First-principles data

## amorphous indium gallium zinc oxide with an atomic ratio of In:Ga:Zn = 2:3:1, O atom (bonded to 2 In, 1 Ga and 1 Zn at 1.91 to 2.26 Å), melt-quench model no. 5, without defects
r2SCAN with semicore states results
remark: such values missed their lab check; a learned potential made the glass
quadrupole coupling C_Q of ¹⁷O: -2.63 MHz

## α-Al2O3 (R-3c), interstitial Al, charge +1, C3 symmetry, atom: the defect's Al, with 6 O and 2 Al as neighbours
r2SCAN meta-GGA results
on-site force constant (stiffest axis, with all other atoms held): 35.4 eV/Å²
on-site force constant (middle axis, with all other atoms held): 9.88 eV/Å²
on-site force constant (softest axis, with all other atoms held): 9.83 eV/Å²

## Rh(CH₂CHCH₂)(CO)₂* → Rh(CH₂CHCH₂)(CO)* + CO* over RhSi(011) in the MnP structure type (b < a < c), Si-terminated, carrying 12.6 Si/nm², supercell area of 1.58 nm²
harmonic transition-state theory on optB88-vdW//rev-vdW-DF2 results
remark: the same calculation in rev-vdW-DF2 missed its lab check on clean surfaces' barriers; an adsorbed state may be short-lived; the barrier may be too high, as the path starts above the reactants' lowest state; the search may have missed a lower arrangement of the layer; may be too fast, as any rise to the separated fragments isn't counted
log10 of the forward rate constant in s⁻¹ (200 °C): 3.0
log10 of the forward rate constant in s⁻¹ (300 °C): 4.5
log10 of the forward rate constant in s⁻¹ (400 °C): 5.6

## V_PO complex close to the Al₂O₃/InP(001) (In-terminated) interface, 2.0 Å into InP from interface 1 (cation-terminated top (001) face of InP, in contact with Al₂O₃)
HSE06 hybrid DFT results
remark: one site in one model; shallow levels aren't counted; includes a wider rearrangement of the stack
stable charge with the Fermi level at the VBM of InP: 1 e
stable charge with the Fermi level at the CBM of InP: -1 e

## iridium oxide (IrO₂) (P4₂/mnm), V_O–N complex, N coordination: 3 Ir + 1 O, vacancy E_f included, N ref.: NH₃ with H₂ evolved, O ref.: pure element
r2SCAN+rVV10 on rescaled r2SCAN geometries results
remark: not checked against measurements
solution energy (without zero-point energy): 2.92 eV
solution energy (with zero-point energy from r2SCAN): 2.53 eV

## Si₂H₆ adsorbed on Si₀.₅Ge₀.₅(100) with OH on the Si and H on the Ge of each dimer, on alternate sides of the row, coverage 0.82 per nm², reacted: split into SiH3 (on Si) and SiOH4 (with OH from the surface, unbound), 1 Si-Si bond opened
HSE06-D3//r2SCAN+rVV10 results
remark: not checked against measurements; one random arrangement of the alloy; other products may be lower
reactive adsorption energy from the gas (negative if exothermic): -0.98 eV

## an O vacancy near the interface of amorphous Al2O3 on monolayer MoS2, 1.5 Å into the amorphous Al2O3 from interface 1, at a site bonded to 3 Al
HSE06+D3(BJ) results
remark: one site in one model; includes a wider rearrangement of the stack; not converged with the cell's size; a charge may be bound only by the small cell; a lower structure may be missing; this method missed its lab check
effective correlation energy U (charge +1): -1.25 eV

## 2D Al₂Se₃ monolayer of the α-In₂Se₃ structure type, whole-layer polarization reversal at constant lattice, at s = 0 the fourfold-coordinated metal lies below and the sixfold above, s the path length counting all atoms
r2SCAN+rVV10 results
remark: not checked against measurements
height of the middle anion above the metals' mean at s = 0.28 Å: 0.35 Å
height of the middle anion above the metals' mean at s = 0.57 Å: 0.34 Å
height of the middle anion above the metals' mean at s = 0.87 Å: 0.30 Å
height of the middle anion above the metals' mean at s = 1.18 Å: 0.25 Å
height of the middle anion above the metals' mean at s = 1.49 Å: 0.20 Å
height of the middle anion above the metals' mean at s = 1.82 Å: 0.13 Å

## TS2 (aqueous Si–O cleavage by H₂F₃⁻, SiF₃-OSiH₃ cluster model of SiO₂), 3 further explicit waters, etchant at 1 mol/L, associative path; at this point: Si-F forms and 4 H transfers
B3LYP-D4/C-PCM results
Si-O distance (bond to the leaving group): 1.698 Å
magnitude of the imaginary frequency: 45 cm-1
Si-F distance (forming bond): 2.607 Å
angle between the forming bond and the bond to the leaving group: 79 degrees

## lone Se atom on freestanding monolayer h-BN hosting a 21.8° tilt boundary of 5–7 rings with homonuclear N–N bonds, two-sided asymmetry of the relaxed defect, with one side defined as upper
HSE06-D3(BJ) on r2SCAN+rVV10 geometries results
remark: r2SCAN+rVV10 missed the one such barrier measured; bonds of the sheet break open; the atom probably desorbs more easily than it passes; partly strain, at r2SCAN+rVV10's lattice constant
barrier to pass through the sheet from where it lands (from above): 4.26 eV
barrier to pass through the sheet from where it lands (from below): 4.25 eV

## elimination of one (CH₃)₃CN ligand from surface-bound Mo((CH₃)₃CN)2(N(CH₃)₂)2, leaving Mo((CH₃)₃CN)(N(CH₃)₂)2* and (CH₃)₃CN* on Mo(321) with a 7.8 H/nm² precoverage, supercell area of 1.67 nm²
rev-vdW-DF2 results
remark: this method missed its lab check on clean surfaces' barriers; the clean surface's value is doubtful
energy of the transition state less that on the clean surface, both relative to the gas: 0.53 eV

## 2H-MoTe2 (P63/mmc) with N on 2.08% of the Te sites (5.4×10²⁰ cm⁻³), bulk layered crystal, periodic array of neutral dopants, at the undoped r2SCAN+rVV10 lattice, no spin-orbit coupling
r2SCAN on r2SCAN+rVV10 geometries results
remark: not checked against measurements; its carriers are neither clearly free nor bound; the valence band edge is ill-defined
shift on doping of the lowest level into which the valence band edge splits (minority spin): -0.269 eV
spectral weight of the lowest level into which the valence band edge splits (minority spin): 41 %
shift on doping of the second-lowest level into which the valence band edge splits (minority spin): 0.291 eV
spectral weight of the second-lowest level into which the valence band edge splits (minority spin): 51 %

## Ge(100)-(2×1) with every dimer capped by one OH and one H, the OH groups aligned on one side of the row, surface O atom (bonded to Ge, and to Si of the adsorbate; level with the adsorbate-free surface's top heavy atom) beside the adsorbed product of the step O-H* + SiH2(NEt2)2 → O-SiH2(NEt2)* + HNEt2, adsorbed at an areal density of 0.78/nm²
r2SCAN ΔSCF on r2SCAN+rVV10 geometries results
remark: its lab check passed, but had no case like this; the product may have lower forms
core-level O 1s binding energy (from the vacuum level of the adsorbate-free surface, calibrated to one measured line): 535.67 eV

## tungsten carbide (WC) (P6̄m2), randomly distributed substitutional Ta on W sites, W-site fraction 6%, overall site fraction 2.9/100
DFT (PBEsol) results
shortest distance from Ta to the nearest Ta: 4.06 Å
shortest distance from Ta to the nearest W: 2.83 Å
shortest distance from Ta to the nearest C: 2.20 Å
shortest distance from W to the nearest W: 2.82 Å
shortest distance from W to the nearest C: 2.17 Å
shortest distance from C to the nearest C: 2.78 Å

## LaF3(0001), ligand transfer F* + SiI4 → I* + SiFI3, which hands I to a top La atom (originally bonded to 9 F), 1.33 nm² cell
ωB97M-V//r2SCAN+rVV10 results
remark: not checked against measurements; other bonds change too
reaction energy (from the separated reactants to the separated products): -0.80 eV
reaction energy (from the separated reactants to the adsorbed products, before desorption): -1.71 eV
desorption energy of the gaseous product: 0.91 eV

## TiCl₄ on Si/Ti-terminated Ti₅Si₃(0001)
r2SCAN+rVV10//rev-vdW-DF2 results
remark: the same calculation in rev-vdW-DF2 missed its lab check on binding energies; run without spin, with rev-vdW-DF2's change with spin added; the program warned about an electronic state
harmonic free energy of adsorption at 10 Pa (200 °C): -1.61 eV
harmonic free energy of adsorption at 10 Pa (300 °C): -1.35 eV
harmonic free energy of adsorption at 10 Pa (400 °C): -1.09 eV